| Compound | Symmetry | Case | Method | Remark | Result |
|---|---|---|---|---|---|
| Heusler MgNi2In | Fm-3m | - | PBEsol + Boltzmann transport | the same calculation in r2SCAN missed its lab check | phonon-limited electron mean free path at 295 K, calculated as ρλ divided by the phonon-limited resistivity 12.3 nm; current-weighted mean electron scattering length λ_mfp at 295 K 15.9 nm |
| gaseous RhMe2 | - | name: dimethylrhodium | ωB97M-V//ωB97X-D3(BJ) | not checked against measurements; a ground state's spin is unsure | adiabatic IP 8.02 eV |
| cubic boron nitride | F-43m, #216 | substitutional W on the B site (WB), charge +1, 2 unpaired electrons, no free-carrier scattering, 1e20 defects/cm³, 300 K, relaxation-time approximation | r²SCAN + T-matrix and Boltzmann transport | this method missed its lab check on dopants that give free carriers; the defect's scattering is probably a little low; leaves out scattering by the defect's spin or reorientation | phonon frequency f_50 at 50% of the accumulated κph 13 THz; phonon mean free path Λ corresponding to a normalized cumulative thermal conductivity of 50% 82 nm |
| AlN in the flat-layer P6_3/mmc-type hexagonal structure (planarity imposed), 4.17% of cation sites occupied by La | - | stress-free, one quasi-random Al46La2N48 cell | HSE06 on r²SCAN+rVV10 geometries | not checked against measurements | ΔE vs. wurtzite (B4) 262.3 meV per formula unit |
| the gas-phase reaction CoCp(CO)2 + SiH(NH2)3 → CoH(CO)2 + Si(NH2)3(cyclo[CHCHCHCHCH]) | - | second reactant: a molecular model of a hydride on nitride; surface modeled: silicon nitride | PW6B95-D3(BJ)//ωB97X-D3(BJ) | not checked against measurements; the saddle lies below the separated products; another of the model's groups binds in the highest saddle, which may lie too low | enthalpic barrier at 298 K from infinitely separated reactants along the triplet reaction path 116.8 kJ/mol |
| gas-phase dissociative ionization e⁻ + B(O)Me → BO⁺ + CH3 + 2 e⁻ | - | - | PBE0-D3(BJ)//ωB97X-D3(BJ) | not checked against measurements | Eth (thermochemical, 0 K) 18.10 eV |
| splitting of Co(CH2CHCH)(CO)3* into Co(CO)3* and CH2CHCH* on the CoSi2(111) surface with silicon as the outermost layer | - | - | RPBE//rev-vdW-DF2 | further bonds break past the saddle | reaction barrier measured from the adsorbed reactant 0.38 eV |
| ZrO2:Sn (polar orthorhombic, Pca2_1) with Sn on 6.25% of cation sites and 3.12% of O sites vacant, the vacancies uncompensated | - | stress-free, one quasi-random Zr30Sn2O62 cell | GGA-PBEsol | not checked against measurements | orientationally averaged static dielectric constant, clamped cell 27.4; one third of the trace of the optical dielectric tensor 5.72; κ along the long axis a (static, fixed strain) 23.7; κ along b (static, fixed strain) 29.2; static relative permittivity εr along the polar c-axis at constant strain 29.3 |
| single Mo atom adsorbed on TiN(111) with a monolayer of NH in the positions the next N layer would occupy | - | unreacted with the surface | r²SCAN+rVV10 | this method missed its lab check; rests on an intact structure that is metastable against reacting with the surface; an idealized termination | −E_ads, relative to the free atom (positive for stable adsorption) 2.57 eV |
| Ge(100)-(2×1), with one F on each dimer atom | - | etch step (*Ge)2(*GeF)GeF + HF(g) → (*Ge)(*GeF)GeF2 + *GeH (HF breaking the Ge-Ge back bond), 1.28 nm² cell | transition-state theory on HSE06-D3(BJ)//r²SCAN+rVV10 with a ωB97M-V cluster correction | r2SCAN+rVV10 missed its lab check on barriers | log10 of the elementary-step rate per free surface site in s⁻¹ from the gas at p = 1 Torr and T = 25 °C -19.2; log10 of the elementary-step rate per free surface site in s⁻¹ from the gas at p = 1 Torr and T = 250 °C -9.7; log10 of the elementary-step rate per free surface site in s⁻¹ from the gas at p = 1 Torr and T = 600 °C -4.5; log10 k (k in s⁻¹, reaction from the adsorbed state, 25 °C) -17.4; log10 k (k in s⁻¹, reaction from the adsorbed state, 250 °C) -4.6; log10 k (k in s⁻¹, reaction from the adsorbed state, 600 °C) 2.3 |
| non-polar orthorhombic (Pbcn) HfO2 with Zr on 25% of the cation sites, with the dopants filling adjacent cation planes in turn, normal to the polar phase's c axis | - | stress-free, Hf24Zr8O64 cell | r²SCAN | not checked against measurements | ΔE vs. Pca2_1 33.4 meV per formula unit |
| bare W(110) substrate | - | ordered monolayer of the sulfonic acid C8H18O3S (R-SO3H → RSO3* + ½ H2, R = octyl) | rev-vdW-DF2 | this kind of calculation missed its lab check | SAM packing density with the lowest energy per adsorbate (3.54 vs 4.04 vs 4.72) 4.72 molecules/nm² |
| gaseous MoF2Cl3 | - | name: trichlorodifluoromolybdenum | ωB97M-V without VV10//ωB97X-D3(BJ) | - | dipole moment 0.25 D |
| the gas-phase dissociative ionization e⁻ + BCl2(AsH3) → BCl(AsH3) + Cl⁺ + 2 e⁻ | - | - | ωB97M-V//ωB97X-D3(BJ) | not checked against measurements; a ligand is only loosely held, with no true bond | Eth (thermochemical, 0 K) 16.72 eV |
| Si-Si bond oxidation by H2O2 in water (silicon cluster model Si(OH)3-SiH3) | - | 1 further explicit water, etchant at 1 mol/L, multistep oxidation | r²SCAN-D4/SMD//B3LYP-D4 | this method missed its lab check; the change with temperature is unreliable | lg(k/s⁻¹) per bond from Eyring theory at 80 °C and c(etchant) = 1 mol/L -2.3 |
| protonic defect bonded to O at the (100) 180° domain wall of ferroelectric orthorhombic HfO2 (space group Pca2₁) | - | with the tetragonal pattern reversed and the polar layers in register, charge +1, defect at (0.25, 0.75, 0.25) of the non-polar parent's cell, 3-fold O site, one defect per 51 Å² of wall | HSE06 on r²SCAN+rVV10 geometries | not checked against measurements; uncorrected for its images' field, which can attract the wall | binding energy between defect and domain wall, Eb > 0 for attraction 0.376 eV; absolute value of the defect energy difference between the two domains 0.005 eV |
| gas-phase dissociative electron attachment e⁻ + Ru(allyl)I(CO)3 → RuI(CO)3 + allyl⁻ | - | - | PBE0-D3(BJ)//ωB97X-D3(BJ) | not checked against measurements | Eth (thermochemical, 0 K) 2.05 eV |
| 180° DW on (21-30) in wurtzite-type SiC | - | an IDB* with a kink every 2½ cells, whose step moves those kinks, at +2% biaxial strain across the polar axis | r²SCAN+rVV10 | this method missed its lab check | lattice expansion perpendicular to the wall plane 4 pm |
| CaBe2Ge2-type YIr2Si2 | - | r2SCAN structure | LAK + Boltzmann transport with a constant relaxation time | the same calculation in r2SCAN missed its lab check on Hall coefficients for a constant mean free path; so anisotropic that a polycrystal's value can lie far from the mean | ordinary RH at 295 K (H ∥ a, low-field limit, negative if electron-like) 5.91 ×10⁻¹⁰ m³/C; weak-field ordinary Hall constant at 295 K for a c-axis field (positive if hole-like) -1.26 ×10⁻¹⁰ m³/C; 295 K ordinary Hall coeff. (low field, avg. over directions, − for electrons, + for holes) 3.52 ×10⁻¹⁰ m³/C |
| gas-phase reaction GeMe3(NC4H8) → GeMe3 + NC4H8 | - | NC4H8: pyrrolidino | r²SCAN-D4//PBE0-D3(BJ) | not checked against measurements | bond dissociation enthalpy, ΔH_298 281.4 kJ/mol |
| the gas-phase dissociative electron attachment e⁻ + SnH2(NMe2) → SnH(NMe2)⁻ + H | - | - | ωB97M-V//ωB97X-D3(BJ) | not checked against measurements | Eth (thermochemical, 0 K) 0.89 eV |
| asymmetric Σ3 (110)/(114) tilt boundary about [1-10] in rock-salt-structured HfN | - | - | r²SCAN | not checked against measurements; a lower structure may exist | W_sep referenced to bulk-cut surfaces after relaxation 3.99 J m-2 |
| Al adatom on a CsCl-type ScAl(100) surface whose outermost layer is aluminum | - | ideal cut, lowest-energy termination | RPBE | the same calculation in r2SCAN missed its lab check on pure metals' adatoms | migration energy barrier 0.20 eV; activation energy Q for diffusion, formation plus migration, at exact stoichiometry and 300 °C 1.17 eV |
| Si-O bond cleavage in Si(OCH3)2(CH2CH2CH3)-OCH3 by OH⁻ in aqueous solution | - | 3 further explicit waters, etchant at 1 mol/L, associative path | ωB97M-V/SMD//B3LYP-D4 | this method missed its lab check | reactant complex (RC) electronic energy relative to infinitely separated reactants -33.5 kJ/mol; ΔE‡_el (separated reactants → TS1, Si-O bond formation) 5.0 kJ/mol; electronic energy of INT (adduct) relative to infinitely separated reactants -47.8 kJ/mol; electronic energy of TS2 (Si-O bond cleavage and H transfer) relative to the separated reactants -19.3 kJ/mol; product complex (PC) electronic energy relative to infinitely separated reactants -80.2 kJ/mol |